Computed values

Compound  Symmetry  Theory  Lowest optical phonon at Γ (negative if imaginary) by r2SCAN [cm⁻¹]  Highest phonon at Γ without the LO shift by r2SCAN [cm⁻¹]  Lowest phonon among the waves that double the cell (negative if imaginary) by r2SCAN [cm⁻¹]  Most imaginary phonon (negative, or 0 if there is none) by r2SCAN [cm⁻¹]  Top of the phonon spectrum by r2SCAN [cm⁻¹]  Mean phonon frequency by r2SCAN [cm⁻¹]
monoclinic scandium tantalum nitride (Sc5Ta2N8)  C2/m  r²SCAN, harmonic  102  697  69  0  697  383